Calculated properties

Ge3Si7 [R3m], -0.75% biaxial strain in the (0001) plane
functional: GFN1-xTB (tight binding)
computed minimum direct band gap: 1.044 eV

triclinic Cd2Zn4Se4STe [No. 1]
functional: SCAN+rVV10
hole eff. mass (directional harmonic avg.): 0.294 mₑ